{"compound": "MgO(100) (clean surface)", "system": "N atom (bonded to 2 H and N, and to Mg of the surface; one of 2 alike) of intact adsorbed N2H4, adsorption density 0.71 nm⁻²", "method": "r2SCAN+rVV10", "nitrogen–hydrogen bond length [Å]": 1.02, "nitrogen–nitrogen bond length [Å]": 1.44, "length of the N-Mg bond to the substrate [Å]": 2.38, "height above the topmost non-hydrogen atom of the adsorbate-free surface [Å]": 2.3}
{"compound": "NH2/H-terminated Si(100)-(2×1) (one of each per dimer, all NH2 on the same side of the dimer row)", "system": "surface N atom (bonded to H and Si, and to Hf of the adsorbate; level with the adsorbate-free surface's top heavy atom) beside the adsorbed product of the step N-H* + Hf(NEtMe)4 → N-Hf(NEtMe)3* + HNEtMe, adsorption density 0.85 nm⁻²", "method": "r2SCAN+rVV10", "remark": "the product may have lower forms", "nitrogen–hydrogen bond length [Å]": 1.02, "nitrogen–silicon bond length [Å]": 1.72, "r(N_surf–Hf_ads) [Å]": 2.12}
{"compound": "amorphous HfO2 surface at a coverage of 6.7 OH per nm²", "system": "N atom (in C8H25N4Sn; bonded to H, 2 C and Sn; donating an H bond to O) of reacted Sn(NMe2)4 (turned into C8H25N4Sn (with H from the slab, on Hf and O)), adsorption density 0.84 nm⁻²", "method": "r2SCAN+rVV10", "remark": "one small patch, and a learned potential made the glass; other products may be lower", "nitrogen–hydrogen bond length [Å]": 1.04, "smallest bonded N–C distance [Å]": 1.46, "d_max(N–C) [Å]": 1.47, "nitrogen–tin bond length [Å]": 2.28, "H···O distance of the donated hydrogen bond [Å]": 1.70, "height above the topmost non-hydrogen atom of the adsorbate-free surface [Å]": 0.7}
{"compound": "NH2- and NH-covered beta-phase Si3N4(0001) (6.0 and 6.0 per nm², respectively)", "system": "surface N atom (bonded to H and Si, and to Hf of the adsorbate; accepting an H bond from N; 0.1 Å above the adsorbate-free surface's top heavy atom) beside the adsorbed product of the step N-Hf(NH2)(NMe2)2* + NH3 → N-Hf(NH2)2(NMe2)* + HNMe2 (earlier: Hf(NMe2)4 binds at N-H and loses NMe2 as HNMe2, then NH3 replaces the grafted group's NMe2 with NH2, releasing HNMe2), adsorption density 0.67 nm⁻²", "method": "r2SCAN+rVV10", "remark": "the product may have lower forms", "nitrogen–hydrogen bond length [Å]": 1.01, "nitrogen–silicon bond length [Å]": 1.69, "r(N_surf–Hf_ads) [Å]": 2.13, "length of the hydrogen bond accepted from nitrogen, measured between H and the acceptor [Å]": 2.29}
{"compound": "(101)-oriented α-cristobalite SiO2 with a single-silanol surface concentration of 4.9 × 10¹⁴ cm⁻²", "system": "N atom (in C7H20HfN3; bonded to H, C and Hf; accepting an H bond from O) of the adsorbed product of the step O-Hf(NEtMe)3* + MeNH2 → O-Hf(NHMe)(NEtMe)2* + HNEtMe (earlier: Hf(NEtMe)4 binds at O-H and loses NEtMe as HNEtMe), adsorption density 0.61 nm⁻²", "method": "r2SCAN+rVV10", "remark": "the product may have lower forms", "nitrogen–hydrogen bond length [Å]": 1.02, "nitrogen–carbon bond length [Å]": 1.47, "nitrogen–hafnium bond length [Å]": 2.11, "length of the hydrogen bond accepted from oxygen, measured between H and the acceptor [Å]": 1.65, "height above the topmost non-hydrogen atom of the adsorbate-free surface [Å]": 1.6}
{"compound": "Ru(0001), with a quarter layer of O in hcp hollows (2×2)", "system": "N atom (bonded to H and 2 C, and to Ru of the surface) of intact adsorbed HNMe2, coverage 0.99 per nm²", "method": "r2SCAN+rVV10", "nitrogen–hydrogen bond length [Å]": 1.02, "nitrogen–carbon bond length [Å]": 1.48, "length of the N-Ru bond to the substrate [Å]": 2.29, "height above the topmost non-hydrogen atom of the adsorbate-free surface [Å]": 1.1}
{"compound": "amorphous Al2O3 surface at a coverage of 7.2 OH per nm²", "system": "N atom (bonded to H, N and C; donating an H bond to O) of intact adsorbed benzotriazole, adsorption density 0.90 nm⁻²", "method": "r2SCAN+rVV10", "remark": "one small patch, and a learned potential made the glass; the surface is metastable, as it has a lower form", "nitrogen–hydrogen bond length [Å]": 1.08, "nitrogen–nitrogen bond length [Å]": 1.32, "nitrogen–carbon bond length [Å]": 1.36, "H···O distance of the donated hydrogen bond [Å]": 1.54, "height above the topmost non-hydrogen atom of the adsorbate-free surface [Å]": 0.5}
{"compound": "gaseous dimethylamine (HNMe2)", "system": "N atom (bonded to H and 2 C), gas phase, single molecule", "method": "r2SCAN+rVV10", "nitrogen–hydrogen bond length [Å]": 1.01, "nitrogen–carbon bond length [Å]": 1.45}
{"compound": "bare cubic TaN(100), distorted", "system": "N atom (bonded to 2 H and C) of intact adsorbed aniline, coverage 0.65 per nm²", "method": "r2SCAN+rVV10", "remark": "the thin slab distorts; the surface is metastable, as it has a lower form", "nitrogen–hydrogen bond length [Å]": 1.01, "nitrogen–carbon bond length [Å]": 1.35, "height above the topmost non-hydrogen atom of the adsorbate-free surface [Å]": 2.6}
{"compound": "Mo(110) with one threefold-site O atom per two top-layer Mo atoms (2×1 periodicity)", "system": "N atom (in C3H3N2; bonded to H and 2 C) of reacted imidazole (split into C3H3N2 (on Mo) and H (on Mo)), adsorption density 0.89 nm⁻²", "method": "r2SCAN+rVV10", "remark": "other products may be lower", "nitrogen–hydrogen bond length [Å]": 1.01, "smallest bonded N–C distance [Å]": 1.35, "d_max(N–C) [Å]": 1.38, "height above the topmost non-hydrogen atom of the adsorbate-free surface [Å]": 2.0}
{"compound": "amorphous Si2N2O with 1.7 NH2, 3.4 OH and 3.4 NH per nm²", "system": "surface N atom (bonded to H and 2 Si; 1.5 Å below the surface's top heavy atom)", "method": "r2SCAN+rVV10", "remark": "one small patch, and a learned potential made the glass; the surface is metastable, as it has a lower form", "nitrogen–hydrogen bond length [Å]": 1.01, "smallest bonded N–Si distance [Å]": 1.71, "d_max(N–Si) [Å]": 1.72}
{"compound": "Ir(111)-(2×2) with 0.25 ML of O in fcc sites", "system": "N atom (bonded to 2 H and N, and to Ir of the surface) of intact adsorbed N2H4, adsorption density 0.98 nm⁻²", "method": "r2SCAN+rVV10", "nitrogen–hydrogen bond length [Å]": 1.02, "nitrogen–nitrogen bond length [Å]": 1.44, "length of the N-Ir bond to the substrate [Å]": 2.13, "height above the topmost non-hydrogen atom of the adsorbate-free surface [Å]": 1.0}
{"compound": "AlN(0001) with 75% NH2 and 25% NH3 on the top-layer Al sites", "system": "surface N atom (bonded to H and Al, and to C of the adsorbate; accepting 2 H bonds from N, donating an H bond to N; level with the adsorbate-free surface's top heavy atom) beside reacted CF2 (turned into CHF2 (with H from the slab, on N)), adsorption density 1.00 nm⁻²", "method": "r2SCAN+rVV10", "remark": "the slab has an unscreened polarization field; other products may be lower", "nitrogen–hydrogen bond length [Å]": 1.03, "nitrogen–aluminum bond length [Å]": 1.88, "r(N_surf–C_ads) [Å]": 1.36, "shortest d(H···A) of the accepted N–H···A hydrogen bonds [Å]": 2.26, "H···N distance of the donated hydrogen bond [Å]": 2.00}
{"compound": "gaseous ethylenediamine", "system": "N atom (bonded to 2 H and C; N-C 1.47 Å), gas phase, single molecule", "method": "r2SCAN+rVV10", "nitrogen–hydrogen bond length [Å]": 1.01}